Simulation summary

GGA-PBEsol gives monoclinic YInScAlN4 in Cm, no. 8 (remark: doubtful: the cell and its end members may not have kept one structure) an excess enthalpy over a mechanical mixture of Cm In2ScAlN4 and Cm Y2ScAlN4 of 32.39 meV/atom.